Computed values

MS1 gives AlZrAu2 [P4/mmm, no. 123] (remark: doubtful) a DOS near EF (about ±0.2 eV) of 0.615 states/eV per atom and a mean carrier speed at the Fermi energy of 5.792 10⁵ m/s.
r2SCAN meta-GGA predicts that TiZrO4 [Pmc21, no. 26] (remark: doubtful: two programs disagree under PBEsol) has an average Zr-site bond length (5 nearest neighbors) of 2.029 angstrom.
HSE06 hybrid DFT predicts that Zn3Hg2Cd3S8 [P3m1, no. 156] ((0001) in-plane biaxial strain of -1%) has a softest optical mode frequency at q = 0 (negative if unstable) of 19.02 cm-1.
PET-OMAD-S (machine-learned potential) gives VTaB4 [P6/mmm, no. 191] a bulk elastic modulus of 254 GPa.
HSE12s gives Zn2Mg2S3Se [P3m1, no. 156] (+2% [11-20] uniaxial strain, lateral dimensions fixed) a calculated Eg of 2.97 eV.
HSE06 hybrid DFT predicts that Al5P3O3 [Pmm2, no. 25] has a formation enthalpy of -1.58 eV atom⁻¹.
r2SCAN+SOC predicts that ScCaSeS [R3m, no. 160] has an average volume per atom of 21.3 A^3/atom.
r2SCAN+D4 gives CdSiF6 [Fm-3m] a softest optical mode frequency at q = 0 (negative if unstable) of -67.36 cm-1, a mean high-frequency relative permittivity of 1.904, an orientationally averaged refractive index in the long-wavelength limit of 1.380 and a birefringence n∥ − n⊥ relative to the optic axis of 0.000.
HSE06 hybrid DFT predicts that CuNiBaSi [P63mc, no. 186] (remark: doubtful: it includes the strain energy of another functional's geometry) has a formation enthalpy of -0.34 eV atom⁻¹.
HSE06 hybrid DFT predicts that Zn5Co [R32, no. 155] (remark: without LO-TO splitting) has a highest-frequency Γ mode without LO–TO splitting of 227 cm-1.
DFT (PBEsol) gives Au9Ti2Hf [P-3m1, no. 164] a DOS near EF (about ±0.4 eV) of 1.145 states/eV per atom, a DOS spin polarization near EF of 29.39 %, a largest atomic spin magnetic moment of 1.183 μ_B and an alloy formation enthalpy from the Pm-3m parent compounds TiAu3 and HfAu3 of -2.608 meV per atom.
r2SCAN meta-GGA predicts that Sn2CuTi6 [P-62m, no. 189] has a crystal density of 6.128 g/cm3, a ⟨dNN⟩ of 2.681 angstrom, a lattice constant a of 7.383 angstrom, a c-axis lattice parameter of 3.376 angstrom and an average Cu-site bond length (6 nearest neighbors) of 2.481 angstrom.
DFT (PBEsol) gives Ca2LaInN [P4/mmm] a softest optical mode frequency at q = 0 (negative if unstable) of 45.02 cm-1.
HSE06 hybrid DFT gives ThAg2Rb2O4 [C2/m, no. 12] a formation enthalpy of -1.72 eV atom⁻¹.
SCAN+rVV10 gives GaPt2Hf [P63/mmc, no. 194] (+1.5% biaxial (11-20) strain at constant perpendicular cell length) a DOS near EF (about ±0.2 eV) of 0.360 states/eV per atom, an E(ε) − E(0) of 11.38 meV per atom and a ⟨σ∥⟩ (tension positive) of 6.947 GPa.
DFT (PBEsol) gives Al4Pt [R-3m, no. 166] (remark: without LO-TO splitting) a highest-frequency Γ mode without LO–TO splitting of 370 cm-1.
DFT (PBEsol) gives PbSi2Ge3 [P3m1, no. 156] a single-crystal elastic constant C33 of 112.5 GPa, a single-crystal elastic constant C44 of 25.16 GPa, a polycrystalline Poisson's ratio ν (Hill average) of 0.306, a polycrystalline P-wave velocity of 4.233 km s⁻¹, a transverse elastic wave velocity in the polycrystal of 2.238 km s⁻¹ and a θD from the mean sound velocity of 257.6 K.
MS2 gives SnSi3 [P3m1] a calculated smallest direct gap of 0.618 eV.
DD-RSH-CAM gives GaAg2BSSe3 [P1, no. 1] a calculated Eg of 2.49 eV.
DFT (PBEsol) gives Zn3Hg2SSe4 [R3m, no. 160] (+3.6% biaxial (11-20) strain at constant perpendicular cell length) (remark: without LO-TO splitting) a highest-frequency Γ mode without LO–TO splitting of 273 cm-1.
DFT (PBEsol) gives NiBaO3 [P63mc, no. 186] ((0001) in-plane biaxial strain of +1%) a calculated smallest direct gap of 1.222 eV.
GFN1-xTB (tight binding) predicts that Ru7Cu [Cmm2] (remark: without LO-TO splitting) has a highest-frequency Γ mode without LO–TO splitting of 207 cm-1.
r2SCAN+D3(BJ) predicts that ThSe2Cl2 [C2/m, no. 12] has a calculated Eg of 1.34 eV.
r2SCAN meta-GGA predicts that InCd2N [P63/mmc, no. 194] has a crystal density of 7.698 g/cm3, a ⟨dNN⟩ of 2.549 angstrom, a lattice constant a of 3.440 angstrom, a c-axis lattice parameter of 14.89 angstrom and an average Cd-site bond length (3 nearest neighbors) of 2.335 angstrom.